[r²SCAN] La2 Ni1 Pt1 (Amm2): unscreened plasma energy of free electrons = 4.97 eV, least unscreened plasma energy over polarisations = 4.14 eV, lowest plasmon = 11.57 eV, plasmonic quality −ε1/ε2 at 633 nm = 0.14, sunlight absorbed by an opaque piece = 43 %, daylight through a 10 nm film = 26 %
[r²SCAN] HfZn2Ga5 (C2/m): unscreened plasma energy of free electrons = 5.88 eV, least unscreened plasma energy over polarisations = 4.47 eV, lowest plasmon = 14.46 eV, plasmonic quality −ε1/ε2 at 633 nm = 0.18, sunlight absorbed by an opaque piece = 31 %, daylight through a 10 nm film = 11 %
[r²SCAN] Ag5 La6 Mg1 (Immm): unscreened plasma energy of free electrons = 3.61 eV, least unscreened plasma energy over polarisations = 3.29 eV, lowest plasmon = 10.78 eV, plasmonic quality −ε1/ε2 at 633 nm = 0.32, sunlight absorbed by an opaque piece = 40 %, daylight through a 10 nm film = 32 %
[r²SCAN+rVV10] As3 Sb1 (R3m): unscreened plasma energy of free electrons = 2.36 eV, lowest plasmon = 17.99 eV, sunlight absorbed by an opaque piece = 41 %, daylight through a 10 nm film = 14 %, width of hyperbolic range = 0.00 eV, mean interband ε2 from 800 to 2500 nm = 38
[r²SCAN] Ag1 Ti1 Zn4 (P4/mmm): unscreened plasma energy of free electrons = 5.01 eV, least unscreened plasma energy over polarisations = 3.82 eV, lowest plasmon = 13.28 eV, sunlight absorbed by an opaque piece = 38 %, daylight through a 10 nm film = 18 %, width of hyperbolic range = 0.00 eV
[r²SCAN+rVV10] pyrite-type Ir3Te8 (R-3): unscreened plasma energy of free electrons = 2.44 eV, least unscreened plasma energy over polarisations = 1.67 eV, lowest plasmon = 0.57 eV, width of clear window above plasmon = 0.04 eV, sunlight absorbed by an opaque piece = 54 %, daylight through a 10 nm film = 23 %
[r²SCAN] Mg3Zn5Ga2 (C2/c): unscreened plasma energy of free electrons = 5.51 eV, least unscreened plasma energy over polarisations = 4.82 eV, lowest plasmon = 12.40 eV, plasmonic quality −ε1/ε2 at 633 nm = 1.3, sunlight absorbed by an opaque piece = 18 %, daylight through a 10 nm film = 12 %
[r²SCAN] Cu1 Mg1 Sr2 Zn2 (Ibam): unscreened plasma energy of free electrons = 3.53 eV, least unscreened plasma energy over polarisations = 2.32 eV, lowest plasmon = 9.82 eV, plasmonic quality −ε1/ε2 at 633 nm = 0.58, sunlight absorbed by an opaque piece = 34 %, daylight through a 10 nm film = 31 %
[r²SCAN] Ca2Pt4Zn3Ge (P-4m2): unscreened plasma energy of free electrons = 4.49 eV, least unscreened plasma energy over polarisations = 3.35 eV, lowest plasmon = 10.88 eV, plasmonic quality −ε1/ε2 at 633 nm = 0.61, sunlight absorbed by an opaque piece = 34 %, daylight through a 10 nm film = 29 %
[r²SCAN] Ir2 La1 Sn2 (P4/nmm): unscreened plasma energy of free electrons = 3.68 eV, least unscreened plasma energy over polarisations = 2.16 eV, lowest plasmon = 14.33 eV, sunlight absorbed by an opaque piece = 45 %, daylight through a 10 nm film = 29 %, width of hyperbolic range = 0.02 eV
[r²SCAN] Ba1 Mg3 Pt2 (C2/m): unscreened plasma energy of free electrons = 3.09 eV, least unscreened plasma energy over polarisations = 2.36 eV, lowest plasmon = 8.24 eV, plasmonic quality −ε1/ε2 at 633 nm = 0.69, sunlight absorbed by an opaque piece = 36 %, daylight through a 10 nm film = 35 %
[r²SCAN] Ta2NbMn3 (P4/mmm): unscreened plasma energy of free electrons = 4.69 eV, least unscreened plasma energy over polarisations = 4.58 eV, lowest plasmon = 22.23 eV, sunlight absorbed by an opaque piece = 43 %, daylight through a 10 nm film = 9 %, width of hyperbolic range = 0.00 eV
[r²SCAN] SrRh3C (Pm-3m): unscreened plasma energy of free electrons = 4.13 eV, lowest plasmon = 12.30 eV, sunlight absorbed by an opaque piece = 45 %, daylight through a 10 nm film = 19 %, mean interband ε2 from 800 to 2500 nm = 18
[r²SCAN] Ca2 In1 Rh2 (Immm): unscreened plasma energy of free electrons = 4.08 eV, least unscreened plasma energy over polarisations = 3.33 eV, lowest plasmon = 10.96 eV, plasmonic quality −ε1/ε2 at 633 nm = 0.06, sunlight absorbed by an opaque piece = 45 %, daylight through a 10 nm film = 32 %
[r²SCAN] Cu4 Er3 Sn4 (C2/m): unscreened plasma energy of free electrons = 3.18 eV, least unscreened plasma energy over polarisations = 2.50 eV, lowest plasmon = 14.40 eV, sunlight absorbed by an opaque piece = 49 %, daylight through a 10 nm film = 22 %, width of hyperbolic range = 0.00 eV
[r²SCAN] La2Pd2Cu15 (R-3m): unscreened plasma energy of free electrons = 3.58 eV, least unscreened plasma energy over polarisations = 3.18 eV, lowest plasmon = 8.04 eV, plasmonic quality −ε1/ε2 at 633 nm = 0.38, sunlight absorbed by an opaque piece = 32 %, daylight through a 10 nm film = 26 %
[r²SCAN] C1 Sc4 (P-3m1): unscreened plasma energy of free electrons = 2.23 eV, least unscreened plasma energy over polarisations = 0.54 eV, lowest plasmon = 5.45 eV, sunlight absorbed by an opaque piece = 55 %, daylight through a 10 nm film = 29 %, width of hyperbolic range = 0.05 eV
[r²SCAN] Au1 Pd4 Sn3 Sr2 (P-4m2): unscreened plasma energy of free electrons = 4.93 eV, least unscreened plasma energy over polarisations = 3.64 eV, lowest plasmon = 11.41 eV, plasmonic quality −ε1/ε2 at 633 nm = 0.96, sunlight absorbed by an opaque piece = 33 %, daylight through a 10 nm film = 46 %
[r²SCAN] Au2 Pt1 Y1 (Cmcm): unscreened plasma energy of free electrons = 4.26 eV, least unscreened plasma energy over polarisations = 2.83 eV, sunlight absorbed by an opaque piece = 41 %, daylight through a 10 nm film = 25 %, width of hyperbolic range = 0.00 eV, mean interband ε2 from 800 to 2500 nm = 34
[r²SCAN] Mg2 Pd1 Rh2 Sc5 (P4/mbm): unscreened plasma energy of free electrons = 2.67 eV, least unscreened plasma energy over polarisations = 2.04 eV, lowest plasmon = 11.67 eV, plasmonic quality −ε1/ε2 at 633 nm = 0.35, sunlight absorbed by an opaque piece = 41 %, daylight through a 10 nm film = 34 %
[r²SCAN] Pd2InGa (P4/mmm): unscreened plasma energy of free electrons = 7.35 eV, least unscreened plasma energy over polarisations = 6.83 eV, lowest plasmon = 12.53 eV, plasmonic quality −ε1/ε2 at 633 nm = 0.28, sunlight absorbed by an opaque piece = 33 %, daylight through a 10 nm film = 35 %
[r²SCAN] PaIr3 (Pm-3m): unscreened plasma energy of free electrons = 5.81 eV, lowest plasmon = 15.05 eV, sunlight absorbed by an opaque piece = 43 %, daylight through a 10 nm film = 20 %, mean interband ε2 from 800 to 2500 nm = 30
[r²SCAN] Hf1 Nb1 Zn6 (P4/mmm): unscreened plasma energy of free electrons = 4.21 eV, least unscreened plasma energy over polarisations = 3.83 eV, lowest plasmon = 14.88 eV, plasmonic quality −ε1/ε2 at 633 nm = 0.02, sunlight absorbed by an opaque piece = 47 %, daylight through a 10 nm film = 37 %
[r²SCAN] Ba2 Cu1 Ga6 Rh1 (R-3m): unscreened plasma energy of free electrons = 3.03 eV, least unscreened plasma energy over polarisations = 2.85 eV, lowest plasmon = 11.91 eV, sunlight absorbed by an opaque piece = 41 %, daylight through a 10 nm film = 20 %, width of hyperbolic range = 0.00 eV
[r²SCAN] Ca2Pt6B (Fm-3m): unscreened plasma energy of free electrons = 4.11 eV, lowest plasmon = 13.61 eV, plasmonic quality −ε1/ε2 at 633 nm = 0.17, sunlight absorbed by an opaque piece = 41 %, daylight through a 10 nm film = 20 %, mean interband ε2 from 800 to 2500 nm = 24
[r²SCAN] Co1 Ga2 Rh1 (P4/mmm): unscreened plasma energy of free electrons = 4.10 eV, lowest plasmon = 18.45 eV, sunlight absorbed by an opaque piece = 47 %, daylight through a 10 nm film = 29 %, mean interband ε2 from 800 to 2500 nm = 27
[r²SCAN] Ca2 Pd1 Sr1 (Pnma): unscreened plasma energy of free electrons = 2.33 eV, least unscreened plasma energy over polarisations = 1.97 eV, lowest plasmon = 5.34 eV, plasmonic quality −ε1/ε2 at 633 nm = 1.2, sunlight absorbed by an opaque piece = 35 %, daylight through a 10 nm film = 55 %
[r²SCAN] Hf5AgSn3 (P63/mcm): unscreened plasma energy of free electrons = 2.85 eV, least unscreened plasma energy over polarisations = 1.75 eV, sunlight absorbed by an opaque piece = 46 %, daylight through a 10 nm film = 27 %, mean interband ε2 from 800 to 2500 nm = 31
[r²SCAN] Ag1 In1 Sn1 (Ima2): unscreened plasma energy of free electrons = 7.02 eV, least unscreened plasma energy over polarisations = 6.80 eV, lowest plasmon = 12.22 eV, plasmonic quality −ε1/ε2 at 633 nm = 1.1, sunlight absorbed by an opaque piece = 19 %, daylight through a 10 nm film = 16 %
[r²SCAN] V6Mo5Si (Immm): unscreened plasma energy of free electrons = 3.96 eV, least unscreened plasma energy over polarisations = 3.63 eV, lowest plasmon = 12.92 eV, plasmonic quality −ε1/ε2 at 633 nm = 0.08, sunlight absorbed by an opaque piece = 35 %, daylight through a 10 nm film = 15 %
[r²SCAN] CrMnIrGa (F-43m): unscreened plasma energy of free electrons = 4.09 eV, lowest plasmon = 16.15 eV, sunlight absorbed by an opaque piece = 51 %, daylight through a 10 nm film = 24 %, mean interband ε2 from 800 to 2500 nm = 15
[r²SCAN] C2 In1 N1 Nb4 (P-6m2): unscreened plasma energy of free electrons = 4.37 eV, least unscreened plasma energy over polarisations = 2.64 eV, lowest plasmon = 17.62 eV, sunlight absorbed by an opaque piece = 45 %, daylight through a 10 nm film = 22 %, width of hyperbolic range = 0.00 eV